First-principles data

Q: What does rSCAN give for CsK$_{3}$F$_{4}$ in Pm$\bar{3}$m, cubic (remark: doubtful: it includes the strain energy of another functional's geometry)?
A: The alloy formation enthalpy from the Fm$\bar{3}$m parent compounds CsF and KF is 60.25 meV atom⁻¹.